| Formula | Space group | Method | Result |
|---|---|---|---|
| LiBH4 | F-43m | HSE06 | theoretical electronic band gap 7.78 eV |
| hexagonal GaGe2Hf3Tc3 | P-62m, #189 | anisotropic Eliashberg theory in r²SCAN | Tc (anisotropic Eliashberg, r2SCAN) 1.8 K |